* Al atom inserted into amorphous Hf$_2$Si$_2$O$_5$N$_2$, charge +3, mean over cells' lowest sites: r2SCAN (remark: this method missed its lab check; a learned potential made the glass) shortest Al–X distance (X = any atom) 1.76 Å
* elementary step Ru(CO)$_5$* → Ru(CO)$_4$* + CO* on Ru(0001) at an H precoverage of 10.1 nm⁻², 1.59 nm² cell: harmonic transition-state theory on RPBE//rev-vdW-DF2 (remark: a ligand is bound by another atom than usual; an adsorbed state may be short-lived; it may split as it lands; the search may have missed a lower arrangement of the layer; may be too fast, as any rise to the separated fragments isn't counted) 200 °C forward rate constant, log10(k/s⁻¹) 13.0, 300 °C forward rate constant, log10(k/s⁻¹) 13.1, 400 °C forward rate constant, log10(k/s⁻¹) 13.1
* Sb_6/Si(100)-p(2×2), clean, asymmetric dimers, lowest form found, unreacted with the surface: rev-vdW-DF2 (remark: the same calculation in r2SCAN+rVV10 missed its lab check) binding energy per atom relative to free atoms (positive = bound) 3.59 eV, energy to split into supported clusters of 4 and 2 atoms -0.17 eV, energy to split into supported clusters of 3 and 3 atoms 1.44 eV
* AlAs (#216), Be on Al's site at the As core of the 90° Shockley partial, Burgers vector 1/6⟨112⟩, line along ⟨110⟩, glide plane (111), core structure: glide set, with the double-period reconstruction, one defect per 16.1 Å of line: r2SCAN nearest-neighbor distance of Be at the dislocation core, charge state -1 2.26 Å, q_Löwdin(Be) at the dislocation core, defect charge q = -1 1.37 e, distance r from the core center, most stable site, charge state -1 1.2 Å, percentage excess in Voronoi volume, in the pristine core, at its preferred site in charge state -1 2.5 %
* elementary step RhF$_6$* + Al* ⟶ RhF$_5$* + AlF* on Al-precovered Rh(111) at 11.9 Al per nm², 1.01 nm² cell: optB88-vdW//rev-vdW-DF2 (remark: the same calculation in rev-vdW-DF2 missed its lab check on clean surfaces' barriers; it may split as it lands; the surface itself rearranges; the layer rearranges into a higher form than its reference, and a lower one may exist; the search may have missed a lower arrangement of the layer; the saddle is mainly another motion than the bond's breaking; further bonds break past the saddle) E$_{TS}$ − E$_{IS}$, with the reactants adsorbed separately as the initial state 0.33 eV
* amorphous Si$_2$N$_2$O terminated with 1.7 NH$_2$, 3.4 OH and 3.4 NH groups per nm², etch step (*O)Si(OH)3 + H2O(g) + H2O(g) → *OH + H2O(g) + Si(OH)4(g) (H2O breaking the last Si-O back bond, with a second H2O as the proton's relay; once the site has reacted with 2 H2O), at the Si that starts bonded to O at 1.62, O at 1.62, O at 1.63 and O at 1.63 Å, whose 1.62 Å bond breaks, 1.18 nm² cell: r2SCAN+rVV10 (remark: one patch of a glass that a learned potential made; one site of one small amorphous model; the surface is metastable, as it has a lower form) lower limit on the imaginary-mode frequency ν$_i$ at the saddle point 284 cm^-1
* SnO$_2$ glass, reaction Sn-O + NH3 → Sn-NH2 + H-O of one molecule with one Sn-O bond, mean over 3 typical bonds: r2SCAN+rVV10 (remark: this method missed its lab check on reaction energies; a learned potential made the glass; the search is unsure in glasses with a metal; at some sites the attacked bond doesn't fully break; at some sites it includes a lasting rearrangement of the glass) net reaction energy E$_{rxn}$ (reference: molecule in vacuum and empty glass matrix, negative values favorable) 1.96 eV
* Ir (#225), randomly placed Ga atoms on Ir sites, 2.9 per 100 lattice sites: r2SCAN on PBEsol geometries density of states at the Fermi level 0.84 states/(eV atom)
* hydroxylated monoclinic HfO2(-111), with 2.3 terminal OH and 2.3 bridging OH per nm², Cl atom (in Cl5W; bonded to W; Cl-W 2.32 Å; one of 2 alike) of reacted WCl6 (split into Cl5W (on Hf and O) and Cl (on Hf)), coverage 0.76 per nm²: HSE06 ΔSCF on r2SCAN+rVV10 geometries (remark: not checked against measurements; other products may be lower; less sure, as electrons probably drifted into a level that the hole pulls down) Cl 2p3/2 binding energy minus that of Cl bonded to W in gaseous WCl$_6$ -1.83 eV
* SiH$_3$N(CH$_3$)$_2$* → SiH$_2$N(CH$_3$)$_2$* + H*, Ni/Si-terminated NiSi(111), 0.6 iPr-dad nm⁻² precoverage, 1.54 nm² cell, iPr-dad: 1,4-diisopropyl-1,4-diazabutadiene: harmonic transition-state theory on optB88-vdW//rev-vdW-DF2 (remark: the same calculation in rev-vdW-DF2 missed its lab check on clean surfaces' barriers; an adsorbed state may be short-lived; may be too fast, as any rise to the separated fragments isn't counted) 200 °C forward rate constant, log10(k/s⁻¹) 12.4, 300 °C forward rate constant, log10(k/s⁻¹) 12.5, 400 °C forward rate constant, log10(k/s⁻¹) 12.6
* elementary step CH$_3$OH* → CH$_3$* + OH* on Mo(110) at an Cl precoverage of 5.3 nm⁻², 1.12 nm² cell: RPBE//rev-vdW-DF2 (remark: the layer rearranges into a higher form than its reference, and a lower one may exist; a structure isn't fully relaxed; a lower path, on which other bonds change too, may exist) activation barrier for the back reaction starting from separately adsorbed products 2.27 eV
* the reactant complex of the gas-phase protolysis Sc(N(CH3)2)3 + N2H4 → Sc(N(CH3)2)2(NH2NH) + HN(CH3)2, singlet: PW6B95-D3(BJ)//ωB97X-D3(BJ) (remark: not checked against measurements) relative enthalpy at 298 K (vs. separated reactants) -108.3 kJ/mol
* amorphous In-Ga-O with In:Ga = 1:2, O atom (neighbours Ga at 1.96 Å (which has 6 O), Ga at 1.98 Å (5 O), In at 2.18 Å (6 O), In at 2.26 Å (5 O)), defect-free, quenched sample 1, 1 eV broadening, energy scale calibrated to ZnO's measured peak: r2SCAN with a full core hole (remark: not checked against measurements; a learned potential made the glass) σ$_{peak}$ (O K-edge absorption, 1st of 2 peaks) 1.09 Mb, O K-edge XANES peak height (absolute cross section, 2nd of 2 peaks) 0.95 Mb
* HfB$_2$ (#191), migration of the hydrogen interstitial, no tunneling, in the slowest direction, along [001]: PBEsol + harmonic transition-state theory on rescaled r2SCAN geometries and vibrations (remark: not checked against measurements) log10 of the diffusion coefficient in m²/s at 100 °C -23.6, log10 of the diffusion coefficient in m²/s at 400 °C -15.6, log10 of the diffusion coefficient in m²/s at 800 °C -11.9, diffusion E$_a$ (local Arrhenius slope, 400 °C) 1.33 eV, log10 of the diffusion pre-exponential factor D$_0$ (m²/s) at 400 °C -5.7
* Ge$_4$Se$_3$S (#2), indium-for-germanium substitution (InGe), an ordered alloy, on the 2i site with 1 S + 2 Se neighbours at a mean 2.53 Å: r2SCAN+rVV10 Bader charge on In for defect charge state q = 0 0.89 e, Bader charge on In for defect charge state q = -1 0.69 e
* MgO (Fm-3m), Al on Mg's site next to N on O's site, charge +1, spin 1/2, about C2v symmetry, nucleus: O with 6 Mg at 2.08 to 2.11 Å, 3.01 Å from the atom with the most spin, mean of 2 alike: r2SCAN on HSE06 geometries (remark: in a test radical the isotropic part was over 25% off the all-electron value) a$_{iso}$(¹⁷O) 1.76 MHz, electron–nuclear dipolar coupling constant T for ¹⁷O (A∥ = A$_{iso}$ + 2T) -0.07 MHz
* Hf(cyclo[CCHCHCHCH])CpCl adsorbed on Hf/N-terminated HfN(100): optB88-vdW//rev-vdW-DF2 (remark: the same calculation in rev-vdW-DF2 missed its lab check) formation energy referenced to solid Hf and gas-phase CH$_4$, HCl and H$_2$ 5.52 eV
* near-interface O dangling bond back-bonded to two Al for amorphous Al$_2$O$_3$ on monolayer MoS$_2$, 1.2 Å into the amorphous Al2O3 from interface 1, total charge 0, reaction: O-H → bare O + H on a nearby anion: r2SCAN+rVV10 (remark: one path at one site in one model; the end is hardly a minimum; only H's modes are counted, with one too many at the saddle; not checked against measurements) forward-barrier shift from zero-point motion with hydrogen -0.104 eV, ΔZPE of the forward barrier for D -0.073 eV, ZPE(transition state) − ZPE(final state) for hydrogen -0.086 eV, zero-point contribution to the barrier of the back reaction with deuterium -0.061 eV, zero-point vibrational energy (ZPVE) correction to the energy of reaction, with H -0.018 eV, ΔZPE of reaction for D -0.013 eV
* amorphous InGaZnO$_4$ with 6.9 OH groups/nm², Zr atom (in C4H12N2Zr; bonded to 2 N, and to 3 O of the surface) of the adsorbed product of the step O-H* + O-Zr(NMe2)3* → (O)2Zr(NMe2)2* + HNMe2 (earlier: Zr(NMe2)4 binds at O-H and loses NMe2 as HNMe2), coverage 0.86 per nm²: PBEsol ΔSCF on r2SCAN+rVV10 geometries (remark: not checked against measurements; one small patch, and a learned potential made the glass; the surface is metastable, as it has a lower form; the product may have lower forms; less sure for a transition metal in a compound) ΔBE(Zr 3d5/2) relative to Zr bonded to 4 N in gas-phase Zr(NMe2)4 0.07 eV
* AlGaSb$_2$ (#115), iridium-for-gallium substitution (IrGa), an ordered alloy, with the pure elements as reservoirs: rev-vdW-DF2 with HSE06 band edges (remark: a lower state may be missing; not checked against measurements) midgap formation energy 2.10 eV, thermodynamically stable charge state at E$_F$ = E$_{VBM}$ + E$_g$/2 0.00 e
* *Mo(NH$_3$)I$_2$ → *MoI$_2$ + *NH$_3$ on β-Mo$_2$N(001) (Mo/N-terminated): rev-vdW-DF2 (remark: this method puts whole depositions too far uphill; the program warned about an electronic state) reaction energy with each species adsorbed separately -0.11 eV
* TiO$_2$ glass, reaction Ti-O + CH3OH → Ti-OCH3 + H-O of one molecule with one Ti-O bond, at one 2.08 Å bond picked for a low transition state, with the attacked Ti bonded to 5 O, and the leaving O to 2 Ti at an angle of 143° to the bond: rev-vdW-DF2 on r2SCAN+rVV10 geometries (remark: the same calculation in r2SCAN+rVV10 missed its lab check on reaction energies; a learned potential made the glass; other bonds change too; the search is unsure in glasses with a metal; the attacked bond doesn't fully break) net reaction energy E$_{rxn}$ (reference: molecule in vacuum and empty glass matrix, negative values favorable) 0.09 eV
* beta-Ga2O3 (C2/m), Ca on Ga's site next to a vacancy of O, charge 0, spin 1/2, on the O site with 3 Ga at a mean 1.91 Å and the Ga site with 6 O at a mean 2.00 Å, about C1 symmetry, nucleus: O with 4 Ga at 1.86 to 2.07 Å, 1.86 Å from the atom with the most spin: DD-PBE0 on HSE06 geometries (remark: this charge is never the stable one) a$_{iso}$(¹⁷O) -34.3 MHz, electron–nuclear dipolar coupling constant T for ¹⁷O (A∥ = A$_{iso}$ + 2T) -7.28 MHz, nuclear quadrupole coupling constant of ¹⁷O -2.43 MHz, ∫(ρ↑ − ρ↓) dV over the atom's Voronoi cell 0.043 electrons
* α-cristobalite SiO$_2$(101) surface with 4.9 single silanol groups per nm², band of the antisymmetric deformation of CH3 bonded to Al (4 modes per cell) at the reacting site after the step Hf-O-H* + AlMe3 → Hf-O-AlMe2* + CH4 (earlier: HfCl4 binds at O-H and loses Cl as HCl, then H2O replaces the grafted group's Cl with OH, releasing HCl (three times)), 1.6 nm² cell: PBEsol (remark: not checked against measurements; the product may have lower forms; rough, from few k-points) total in-plane IR intensity per cell (both components added) 2.8 km/mol
* the aqueous cleavage of the Si-O bond of SiH2(GeH3)-OH (a cluster model of SiGe) by HF with H3O⁺, 3 further explicit waters, etchant at 1 mol/L, its parts already together, associative path: B3LYP-D4/C-PCM (remark: this method missed its lab check) free energy rise between the two structures that determine the ωB97M-V barrier (25 °C) 49.6 kJ/mol
* an intermediate of the gas-phase oxidative addition RhCl(CO)2 + GeH4 → RhH(GeH3)Cl(CO)2, singlet, with both the old and the new bonds: ωB97X-D3(BJ) length of the Ge–H bond that is cleaved in the reaction 1.67 Å, Mayer bond order for the germanium–hydrogen bond that undergoes cleavage in the reaction 0.52, separation of the rhodium and germanium atoms between which the reaction forms a bond 2.61 Å, MBO(Rh–Ge) for the bond formed during the reaction 0.43, separation of the rhodium and hydrogen atoms between which the reaction forms a bond 1.70 Å, MBO(Rh–H) for the bond formed during the reaction 0.43
* wurtzite ZnO, lithium–sulfur complex (LiZn–SO), charge 0, spin 1/2, about Cs symmetry, nucleus: O with 1 Li at 1.87 Å and 3 Zn at 1.94 to 1.95 Å, 3.19 Å from the atom with the most spin, mean of 2 alike: r2SCAN on HSE06 geometries (remark: this charge is never the stable one) nuclear quadrupole coupling constant of ¹⁷O 2.84 MHz, ∫(ρ↑ − ρ↓) dV over the atom's Voronoi cell 0.055 electrons
* amorphous In-Ga oxide (In:Ga = 2:1), O atom (neighbours Ga at 1.88 Å (which has 5 O), Ga at 1.98 Å (6 O), In at 2.18 Å (5 O), In at 2.50 Å (4 O); 2.75 Å from the defect) at an O vacancy (charge 0; the missing O was bonded to 4 In; nearest metals In at 1.6 Å, In at 2.2 Å, In at 2.2 Å, In at 2.6 Å and In at 3.6 Å), 1 eV broadening, energy scale calibrated to ZnO's measured peak: LAK with a full core hole on r2SCAN geometries (remark: such values missed their lab check; a learned potential made the glass) O K-edge absorption onset at a cross section of 0.25 Mb 531.66 eV, intensity-weighted mean energy of the O K-edge absorption (528–548 eV) 538.80 eV, O K-edge XAS peak position (1st of 3 peaks) 534.9 eV, hν at the 2nd of 3 O K-edge absorption maxima 537.3 eV, O K-edge XANES peak position (peak 3 of 3) 541.6 eV
* excess fluorine atom in a-TaC, in one cell, at the highest saddle of the easiest endless path, with nearby atoms Ta 2.13, Ta 2.16, C 2.27, Ta 2.27, C 2.32, Ta 2.34, Ta 2.67 Å away, without zero-point energy: RPBE on rescaled r2SCAN geometries (remark: not checked against measurements; a site's energy may be too low, if the glass itself settled; a most stable site has a host atom moved to another place, and a lower one may have been missed; for H in metallic glasses such barriers are mostly above the measured ones; a learned potential made the glass) activation barrier for diffusion 2.82 eV
* reaction [Pb(H$_2$O)$_6$]²⁺ + Br⁻ ⇌ [PbBr(H$_2$O)$_4$]⁺ + 2 H$_2$O in aqueous solution: ωB97M-V/SMD//B3LYP-D4 with 12 explicit outer waters (remark: this method missed its lab check; the method's mean absolute error on like measurements is 2.5 log units) log K for binding at 25 °C -0.5, Δ$_r$G° at 25 °C 2.7 kJ/mol
* substitutional Zr on the Cu sublattice at the (211) twin boundary in θ-CuAl$_2$, one solute atom per 0.74 nm²: RPBE (remark: not checked against measurements; a lower, rearranged form isn't counted; may depend strongly on the coverage) Rice-Wang change in cleavage work per impurity atom (negative when embrittling), impurity left in place on cleavage 0.42 eV
* molecule of O$_2$ occupying an interstice in an amorphous oxide of In and Ga in the atomic ratio 1:5, mean over sites beside voids: HSE06 + transition-state theory with r2SCAN prefactors (remark: a learned potential made the glass; not checked against measurements; only 4 of 8 sites gave a value; it may sooner change its charge at most sites; a lower hop is often missed; one hop doesn't show how mobile it is) log10 k for the minimum-barrier hop of O$_2$ to a new site (k in s⁻¹), q = 0, at 100 °C -15.5, log10 k for the minimum-barrier hop of O$_2$ to a new site (k in s⁻¹), q = 0, at 250 °C -7.5, log10 k for the minimum-barrier hop of O$_2$ to a new site (k in s⁻¹), q = 0, at 400 °C -3.1